Computed values

non-spin-polarized r2SCAN+rVV10//rev-vdW-DF2 predicts that the decomposition of surface-bound MoI₃ to surface-bound MoI₂ and iodine adatom on Mo(111) (remark: the same calculation in rev-vdW-DF2 missed its lab check; these minima needn't be the lowest) has a forward reaction barrier relative to the local minimum directly before the TS of 0.385 eV and a reverse barrier height measured from the first local minimum past the saddle point of 0.033 eV.

non-spin-polarized r2SCAN+rVV10//rev-vdW-DF2 in VASP predicts that the reaction SiHCl3* → SiHCl2* + Cl* on tetragonal WSi2(112) (remark: the same calculation in rev-vdW-DF2 missed its lab check; these minima needn't be the lowest) has a forward reaction barrier relative to the local minimum directly before the TS of 0.613 eV and a reverse barrier height measured from the first local minimum past the saddle point of 2.091 eV.

non-spin-polarized r2SCAN+rVV10//rev-vdW-DF2 predicts that the decomposition of surface-bound CH₂C to surface-bound CHC and hydrogen adatom on W(110) (remark: the same calculation in rev-vdW-DF2 missed its lab check; these minima needn't be the lowest) has a forward reaction barrier relative to the local minimum directly before the TS of 0.111 eV and a reverse barrier height measured from the first local minimum past the saddle point of 1.366 eV.

non-spin-polarized r2SCAN+rVV10//rev-vdW-DF2 gives SiH₂F(ads) → SiHF(ads) + H(ads) on Mo₃Si(110) (remark: the same calculation in rev-vdW-DF2 missed its lab check; these minima needn't be the lowest) a forward reaction barrier relative to the local minimum directly before the TS of 0.122 eV and a reverse barrier height measured from the first local minimum past the saddle point of 0.037 eV.

non-spin-polarized r2SCAN+rVV10//rev-vdW-DF2 in VASP gives SiClI₂(ads) → SiI₂(ads) + Cl(ads) on CoSi(100) (remark: the same calculation in rev-vdW-DF2 missed its lab check; these minima needn't be the lowest) a forward reaction barrier relative to the local minimum directly before the TS of 0.207 eV and a reverse barrier height measured from the first local minimum past the saddle point of 0.346 eV.

non-spin-polarized r2SCAN+rVV10//rev-vdW-DF2 predicts that Ti(NH)F₄(ads) → Ti(NH)F₃(ads) + F(ads) on TiN(100) (remark: the same calculation in rev-vdW-DF2 missed its lab check; these minima needn't be the lowest) has a forward reaction barrier relative to the local minimum directly before the TS of 1.334 eV and a reverse barrier height measured from the first local minimum past the saddle point of 0.793 eV.

non-spin-polarized r2SCAN+rVV10//rev-vdW-DF2 in VASP predicts that the surface reaction CH₃C(C)(CH₃)NH₂_ads → CH₃C(C)CH₃_ads + NH₂_ads over Ir(111) (remark: the same calculation in rev-vdW-DF2 missed its lab check; these minima needn't be the lowest) has a forward reaction barrier relative to the local minimum directly before the TS of 0.955 eV and a reverse barrier height measured from the first local minimum past the saddle point of 0.661 eV.

non-spin-polarized r2SCAN+rVV10//rev-vdW-DF2 gives HCHO(ads) → CH₂(ads) + O(ads) on Mo₅Si₃(110) (remark: the same calculation in rev-vdW-DF2 missed its lab check; these minima needn't be the lowest) a forward reaction barrier relative to the local minimum directly before the TS of 1.168 eV and a reverse barrier height measured from the first local minimum past the saddle point of 2.110 eV.